Computed values

Al4F24InK2Na3Rb6 (Cm, No. 8) by r²SCAN => formation enthalpy -3.38 eV/atom
B4NbTi (P6/mmm, No. 191) by r²SCAN => formation enthalpy -0.96 eV/atom